Calculated properties

r2SCAN+rVV10 gives the reaction O-AlH2(NEtMe2)* + NH3 → O-AlH(NH2)(NEtMe2)* + H2 (co-reactant's ligand exchange; following O-H* + AlH3(NEtMe2) → O-AlH2(NEtMe2)* + H2; the grafted Al is bonded to one O of the surface) on SiO2(101) (α-cristobalite, 4.9 single silanols/nm²) (periodic cell with a 1.63 nm² cross section) a length of the new Al-N bond in the product of 1.85 Å and a length of the new H-O bond in the product of 1.04 Å.